Calculated properties

- reaction MoH(NH3)Cp2* → MoHCp2* + NH3* on Mo/N-terminated β-Mo2N(001): rev-vdW-DF2 Mo-N separation at the saddle point for the dissociating bond 3.46 angstrom, imaginary frequency of the transition state (magnitude, rigid slab) 78 cm⁻¹, net adsorbate charge at the transition state from Bader analysis -1.66 e, zero-point vibrational energy correction to the forward reaction barrier -0.09 eV
- removal of the (CH3)3CN ligand from adsorbed Mo((CH3)3CN) on Mo(111) to form Mo* + (CH3)3CN*: rev-vdW-DF2 Mo-N separation at the saddle point for the dissociating bond 3.23 angstrom, imaginary frequency of the transition state (magnitude, rigid slab) 76 cm⁻¹, net adsorbate charge at the transition state from Bader analysis -1.01 e, zero-point vibrational energy correction to the forward reaction barrier -0.03 eV